Computed values

Compound & Case & Theory & Remark & Result \\
\hline
SiO2 on Si(001) under 1.5% biaxial compression & Si dangling bond (backed by three Si, a centre of the Pb family) near the interface, 0.9 Å into the Si from interface 1 & TASK & one site in one model; one charge is only metastable; the same calculation in HSE06 failed its lab check & transition level above valence band of Si (+1/0) -0.35 eV \\
hydrogen–nitrogen-vacancy complex in the vicinity of the Si(001)–Si₃N₄ interface & 0.1 Å into the Si from interface 1 & DFT (r2SCAN) & one site in one model; one charge is only metastable; includes a wider rearrangement of the stack; the same calculation in HSE06 missed its lab check & transition level above valence band of Si (+2/+1) -0.50 eV; transition level above valence band of Si (+1/0) -0.32 eV \\